Computed values

rev-vdW-DF2 gives BrCl3O [P21/m] a volumetric mass density of 2.53 g/cm3.